Calculated properties

Within MACE-MPA-0 (machine-learned potential), Zr2PbBaO6 (space group Pmm2) is found to have a VRH shear modulus G of 64.75 GPa, a VRH-averaged elastic modulus E of 167.9 GPa, a polycrystalline Poisson's ratio ν (Hill average) of 0.296, a longitudinal wave speed cL in a polycrystal of 5.759 km/s, a shear sound speed (polycrystalline) of 3.099 km/s and a Debye temperature derived from elastic moduli of 414.5 K. Ni4GeSi3 (space group Pm) was studied in PET-OMat-S (machine-learned potential), where its VRH shear modulus G equals 58.69 GPa and its VRH-averaged elastic modulus E equals 156.4 GPa. GaBP2 (space group R3m) was studied in LDA, where its VRH shear modulus G equals 83.54 GPa, its VRH-averaged elastic modulus E equals 202.1 GPa, its stiffness matrix element C11 equals 219.5 GPa, its stiffness matrix element C12 equals 53.83 GPa and its stiffness matrix element C13 equals 52.78 GPa. Within MACE-MPA-0 (machine-learned potential), WTaCAl (space group R3m) is found to have a VRH shear modulus G of 56.19 GPa, a VRH-averaged elastic modulus E of 152.5 GPa, a stiffness matrix element C11 of 297.2 GPa, a stiffness matrix element C12 of 117.5 GPa, a stiffness matrix element C13 of 115.8 GPa and a stiffness matrix element C33 of 304.2 GPa. Within MACE-MPA-0 (machine-learned potential), InC (space group Fm-3m) is found to have a VRH shear modulus G of 37.33 GPa, a VRH-averaged elastic modulus E of 99.60 GPa, a stiffness matrix element C11 of 153.5 GPa, a stiffness matrix element C12 of 73.08 GPa, a stiffness matrix element C44 of 35.53 GPa and a polycrystalline Poisson's ratio ν (Hill average) of 0.334. w-BN (space group P63mc) was studied in GFN1-xTB (tight binding), where its VRH shear modulus G equals 361.2 GPa, its VRH-averaged elastic modulus E equals 827.1 GPa, its stiffness matrix element C11 equals 905.1 GPa, its stiffness matrix element C12 equals 169.1 GPa, its stiffness matrix element C13 equals 76.54 GPa and its stiffness matrix element C33 equals 1041 GPa. As measured, BN (cubic, F-43m) has a shear modulus of 409 GPa (isotropic average). As measured, BN (hexagonal, P63/mmc) has a Young's modulus of 35 GPa (ceramic, hot-pressed, perpendicular to pressing direction). Nb2Zr4CN5 (space group P-3m1) was studied in MACE-MPA-0 (machine-learned potential), where its VRH shear modulus G equals 155.3 GPa, its VRH-averaged elastic modulus E equals 394.9 GPa, its stiffness matrix element C11 equals 508.8 GPa, its stiffness matrix element C12 equals 170.3 GPa, its stiffness matrix element C13 equals 173.5 GPa and its stiffness matrix element C33 equals 541.3 GPa. Ni3Co4Fe (space group P-4m2) was studied in MEAM (force field), where its VRH shear modulus G equals 84.72 GPa, its VRH-averaged elastic modulus E equals 223.1 GPa, its stiffness matrix element C11 equals 280.5 GPa, its stiffness matrix element C12 equals 173.2 GPa, its stiffness matrix element C13 equals 159.3 GPa and its stiffness matrix element C33 equals 279.6 GPa.